Simulation summary

DFT-r2SCAN run on sulvanite Cu3NbS4 (space group P-43m, #215), (110) face, half a plane of Cu2S2 termination above CuNbS2 finished: surface formation energy = 0.7 J m-2
r²SCAN+rVV10 run on tetragonal Ba3GeO (space group I4/mcm, #140), (101) face, half a plane of BaGe termination above Ba finished: surface formation energy = 0.7 J m-2
DFT-r2SCAN run on LaY3O6 (space group Ia-3), (111) surface, ending in 3 O over 6 O finished: surface formation energy = 0.9 J m-2
DFT-r2SCAN run on cubic ScNi4Sn (space group F-43m, #216), (100) face, half a plane of Sc termination above 2 Ni finished: surface formation energy = 1.8 J m-2
DFT-r2SCAN run on Pd2Al (space group Pnma), (100) surface, ending in Pd over Pd finished: surface formation energy = 1.8 J m-2
DFT-r2SCAN run on Ti3SiC (space group Cmcm), (130) surface, ending in Si over Ti finished: surface formation energy = 2.0 J m-2
DFT-r2SCAN run on scheelite-type NaReO4, (112) face, O termination above O, O and O finished: surface formation energy = 0.2 J m-2
r²SCAN+U run on Y2VO5 (space group C2/c), (001) surface, ending in YO over O finished: surface formation energy = 1.2 J m-2